Calculations on Cd2CuZnO4 [P-42m] with LDA+U (remark: doubtful: the cell and its end members may not have kept one structure) yield an E_mix (ref. Cd₃ZnO₄ and Cu₃ZnO₄, both P4̄3m) of 3.181 meV/atom.